First-principles data

We ran r2SCAN meta-GGA on an ordered substitutional alloy with Sn occupying 1/8 of the Si sites in Si (elemental silicon) (Fd-3m) (cell formula Si7Sn, SG P-43m, charge 0, tensile axis [111], other σ_ij = 0) and found that its true tensile stress at 15% strain is 17.7 GPa, its true tensile stress at 17.5% strain is 18.2 GPa, its true tensile stress at 20% strain is 17.9 GPa and its true tensile stress at 22.5% strain is 17.1 GPa.